Calculated properties

Task: estimate the PET-OMat-S (machine-learned potential) result for hafnium incorporated on the chromium sublattice (Hf(Cr)) in chromium dihydride (CrH₂) [Fm3̄m] (1 out of 8) (remark: not the ground state).
Answer: substitution energy -1.5 eV

Task: estimate the LAK result for silicon incorporated on the antimony sublattice (Si(Sb)) (site 2 of 4) in Ga₃Al₃As₂Sb₄ [P1] (1 out of 8) (remark: doubtful: it includes the strain energy of another functional's geometry).
Answer: substitution energy 1.1 eV

Task: estimate the PET-MAD-S 1.6 (machine-learned potential) result for zinc incorporated on the indium sublattice (Zn(In)) in Pt₅InP [P4/mmm] (1 out of 4).
Answer: substitution energy 0.3 eV

Task: estimate the DFT-PBEsol result for Zr substituting for Na in NaNO2 [Imm2] (1 in 8).
Answer: substitution energy -1.3 eV

Q: What does PET-OMat-S (machine-learned potential) give for In substituting for Si in HgSiN2 [R3m] (1 in 7)?
A: The substitution energy is 1.3 eV.

Task: estimate the DFT-PBE result for molybdenum incorporated on the tungsten sublattice (Mo(W)) in NbWCN [P3m1] (1 out of 9).
Answer: substitution energy -0.2 eV

Task: estimate the PET-OMAD-S (machine-learned potential) result for gallium incorporated on the germanium sublattice (Ga(Ge)) in WMoGeSi₃ [P4mm] (1 out of 4).
Answer: substitution energy -0.1 eV

Q: What does SevenNet-0 (machine-learned potential) give for Nb substituting for Zr in HfZr [P-6m2] (under +2% of biaxial strain in the (0001) plane, 1 in 18)?
A: The substitution energy is 0.3 eV.

Task: estimate the DFT (LDA) result for phosphorus incorporated on the sulfur sublattice (P(S)) in magnesium cobalt sulfide (MgCo₂S₄) [Fd3̄m] (1 out of 16) (remark: doubtful: it includes the strain energy of another functional's geometry).
Answer: substitution energy 1.5 eV

Task: estimate the MACE-MPA-0+D3(BJ) (machine-learned potential) result for germanium incorporated on the bismuth sublattice (Ge(Bi)) in BiPO₅ [Cc] (1 out of 6).
Answer: substitution energy 1.0 eV

Task: estimate the SevenNet-0 (machine-learned potential) result for B substituting for Ge (site 1 of 2) in Ge2STe [Cm] (1 in 18) (remark: doubtful: it relaxed to a cell whose proportions differ from the given one's by over 8%).
Answer: substitution energy 0.6 eV

Q: What does LDA+SOC give for zirconium incorporated on the thorium sublattice (Zr(Th)) in thorium hexaboride (ThB₆) [Pm3̄m] (1 out of 4) (remark: doubtful)?
A: The substitution energy is 2.6 eV.

Task: estimate the r²SCAN+rVV10 result for Re substituting for Mo (next to 6 S) in Mo2S3Te [P3m1] (1 in 8) (remark: doubtful: it includes the strain energy of another functional's geometry).
Answer: substitution energy 1.9 eV

Task: estimate the DFT-PBE result for antimony incorporated on the nitrogen sublattice (Sb(N)) (next to 5 Sc) in Sc₃GaN₄ [Pm] (1 out of 16).
Answer: substitution energy 5.2 eV

Task: estimate the WC result for oxygen incorporated on the nitrogen sublattice (O(N)) in HfWN₂ [P6̄m2] (1 out of 18) (remark: doubtful: it includes the strain energy of another functional's geometry).
Answer: substitution energy -0.1 eV

Q: What does DFT-PBE give for nitrogen incorporated on the sulfur sublattice (N(S)) in Zn₂SSe [P6₃mc] (1 out of 8)?
A: The substitution energy is 3.2 eV.

Task: estimate the DFT-PBE result for tantalum incorporated on the niobium sublattice (Ta(Nb)) in NbSi₃C₄ [P3m1] (1 out of 4) (remark: doubtful: it includes the strain energy of another functional's geometry).
Answer: substitution energy -0.2 eV

Task: estimate the DFT-PBEsol result for Ge substituting for Al in C15 CaAl2 [Fd-3m] (1 in 16).
Answer: substitution energy -0.3 eV

Q: What does DFT-PBEsol give for oxygen incorporated on the fluorine sublattice (O(F)) in fluorite calcium fluoride (1 out of 16) (remark: doubtful: the cells may differ in a second way, such as a distortion that only some of them made, so their differences needn't come from the stated change)?
A: The substitution energy is 4.7 eV.

Q: What does DFT-PBEsol give for indium incorporated on the silicon sublattice (In(Si)) (4-fold site) in CoNiSi₄ [R3̄m] (1 out of 16)?
A: The substitution energy is 1.6 eV.

Task: estimate the DFT-r2SCAN result for W substituting for Re in cubic ReO3 [Pm-3m] (1 in 8) (remark: doubtful).
Answer: substitution energy -2.6 eV

Task: estimate the DFT-PBEsol result for cadmium incorporated on the thallium sublattice (Cd(Tl)) in Mo₃TlTe₃ [P6₃/m] (1 out of 4).
Answer: substitution energy 0.7 eV

Task: estimate the r²SCAN+D3(BJ)-ATM result for cadmium incorporated on the aluminum sublattice (Cd(Al)) (next to 9 Al and 3 Mo) in MoAl₅ [P1̄] (1 out of 30) (remark: doubtful: it includes the strain energy of another functional's geometry).
Answer: substitution energy 1.1 eV

Q: What does DFT (LDA) give for zirconium incorporated on the niobium sublattice (Zr(Nb)) in NbRh [P4/mmm] (1 out of 16) (remark: doubtful: it includes the strain energy of another functional's geometry)?
A: The substitution energy is -0.5 eV.

Task: estimate the PET-OMat-S+D3(BJ) (machine-learned potential) result for lithium incorporated on the zinc sublattice (Li(Zn)) (site 2 of 5) in MgZn₅S₃Te₃ [Pm] (1 out of 10).
Answer: substitution energy -0.4 eV

Task: estimate the MACE-MPA-0 (machine-learned potential) result for germanium incorporated on the gallium sublattice (Ge(Ga)) in GaAlN₂ [Pmc2₁] (1 out of 8).
Answer: substitution energy 0.9 eV

Q: What does DFT-r2SCAN give for phosphorus incorporated on the selenium sublattice (P(Se)) (site 2 of 4) in W₃MoSe₈ [P6̄m2] (1 out of 32) (remark: doubtful: it includes the strain energy of another functional's geometry)?
A: The substitution energy is 1.3 eV.

Task: estimate the PBE+D3(BJ) result for arsenic incorporated on the tellurium sublattice (As(Te)) (site 1 of 4) in Cd₃HgTe₄ [R3m] (1 out of 16) (remark: doubtful: it includes the strain energy of another functional's geometry).
Answer: substitution energy 1.6 eV

Q: What does DFT-PBEsol give for nitrogen incorporated on the oxygen sublattice (N(O)) in Ti₂CO [R3̄m] (1 out of 7)?
A: The substitution energy is 1.6 eV.

Task: estimate the PET-OMAD-S (machine-learned potential) result for Sn substituting for In (site 1 of 5) in In5AlN6 [P3m1] (1 in 15).
Answer: substitution energy -0.1 eV

Q: What does SevenNet-0 (machine-learned potential) give for Sn substituting for Al in In2GaAlN4 [P3m1] (1 in 4)?
A: The substitution energy is 2.5 eV.

Task: estimate the DFT-PBE result for In substituting for Al (site 1 of 4) in GaAl4P5 [Cm] (1 in 12).
Answer: substitution energy 0.9 eV